P2Se (P2_1/m, no. 11), (001)-plane biaxial strain: -0.75% by DFT (LDA) => strain energy 1.194 meV atom⁻¹, average in-plane stress (tensile positive) -1.153 GPa
Zn5S3Te2 (C2), +1.5% uniaxial strain along [010] by PET-OMat-S (machine-learned potential) => strain energy 0.820 meV atom⁻¹, uniaxial normal stress (compression negative) 0.744 GPa
MgCu2GeTe4 (I-42m), +4.5% biaxial strain in the (001) plane, other dimensions held by PBEsol+D3(BJ) => strain energy 37.66 meV atom⁻¹, average in-plane stress (tensile positive) 4.517 GPa
SnGe3 (P-4m2, no. 115), ε_biax = +1% in the (001) plane, all other strains zero by GFN1-xTB (tight binding) => strain energy 2.445 meV atom⁻¹, average in-plane stress (tensile positive) 1.444 GPa
AlSb (F-43m, no. 216), (001)-plane biaxial strain: -2.4% by DFT-PBEsol => strain energy 9.002 meV atom⁻¹, average in-plane stress (tensile positive) -2.079 GPa
Fr6Se2IBr (P-6m2, no. 187), (0001)-plane biaxial strain: +1% by DFT-r2SCAN => strain energy 0.504 meV atom⁻¹, average in-plane stress (tensile positive) 0.133 GPa
BaSnF6 (Fm-3m, no. 225), (001)-plane biaxial strain: -1.6% by DFT-r2SCAN => strain energy 4.886 meV atom⁻¹, average in-plane stress (tensile positive) -2.187 GPa
beta-Ga2Se3 (Cc, no. 9), (001)-plane biaxial strain: +0.8% by DFT-r2SCAN => strain energy 0.775 meV atom⁻¹, average in-plane stress (tensile positive) 0.605 GPa
Cs2LiTlCl6 (Fm-3m), +1.5% biaxial strain in the (001) plane, other dimensions held by AM05 => strain energy 1.308 meV atom⁻¹, average in-plane stress (tensile positive) 0.523 GPa
GeAsSe (Pnna, no. 52), (001)-plane biaxial strain: +1.5% by rVV10 => strain energy 2.782 meV atom⁻¹, average in-plane stress (tensile positive) 1.088 GPa
Pb3CdTe4 (Pmmm), +1% biaxial strain in the (001) plane by DFT-HSE06 => strain energy 1.637 meV atom⁻¹, average in-plane stress (tensile positive) 0.793 GPa
Al3As2Sb (Imm2, no. 44), ε_biax = +4.5% in the (010) plane, all other strains zero by SCAN+rVV10 => strain energy 47.66 meV atom⁻¹, average in-plane stress (tensile positive) 6.263 GPa
CaZrGeO5 (C2/c), -0.8% biaxial strain in the (001) plane by DFT-r2SCAN => strain energy 1.149 meV atom⁻¹, average in-plane stress (tensile positive) -1.736 GPa
CaBi (P6_3/mmc, no. 194), (0001)-plane biaxial strain: +0.8% by r²SCAN+SOC (remark: doubtful) => strain energy 1.107 meV atom⁻¹
zinc-blende CdSe (F-43m, no. 216), under uniaxial strain of -0.8% in the [111] direction by WC => strain energy 0.528 meV atom⁻¹, uniaxial normal stress (compression negative) -0.454 GPa
SnGeSi4 (I-4m2, no. 119), (001)-plane biaxial strain: -1.5% by MS2 => strain energy 5.424 meV atom⁻¹, average in-plane stress (tensile positive) -2.533 GPa
Sb2SSeTe (P2_1/m, no. 11), ε_biax = +3% in the (010) plane, all other strains zero by r²SCAN+D3(BJ) => strain energy 5.276 meV atom⁻¹, average in-plane stress (tensile positive) 0.797 GPa
TaVNi6 (Cmmm), +3% uniaxial strain along [100], other dimensions held by PET-OMAD-S (machine-learned potential) => strain energy 11.10 meV atom⁻¹, uniaxial normal stress (compression negative) 10.04 GPa
MnPd2PtO6 (Cmmm, no. 65), (001)-plane biaxial strain: -0.75% by MACE-MPA-0 (machine-learned potential) => strain energy 1.042 meV atom⁻¹, average in-plane stress (tensile positive) -1.910 GPa
Mg2Cd3S5 (R3m), +1.5% biaxial strain in the (0001) plane by DFT-PBEsol => strain energy 3.335 meV atom⁻¹, average in-plane stress (tensile positive) 1.486 GPa
TiNbAl (P6_3/mmc, no. 194), shear strain of +3.6% between the [11-20] and [1-100] directions by MACE-MPA-0 (machine-learned potential) => strain energy 4.947 meV atom⁻¹, shear stress σs 2.617 GPa
Bi2OS2 (P4/nmm), +6.75% shear strain between [001] and [100] by r²SCAN+D3(BJ)+SOC => strain energy 3.899 meV atom⁻¹, shear stress σs 0.898 GPa
Ga2SeTe2 (Cc, no. 9), ε_biax = -1.5% in the (010) plane, all other strains zero by MACE-MPA-0 (machine-learned potential) => strain energy 2.671 meV atom⁻¹, average in-plane stress (tensile positive) -0.963 GPa
PbRuTeO6 (P312, no. 149), (0001)-plane biaxial strain: -1% by SevenNet-0 (machine-learned potential) => strain energy 1.453 meV atom⁻¹, average in-plane stress (tensile positive) -1.558 GPa